When KScVO4F [Pna21] (temperature: 1000, phases: crystal) is calculated with r2SCAN meta-GGA, the mean atomic volume of the crystalline phase from first-principles MD at 1000 K is 16.78 Å³/atom.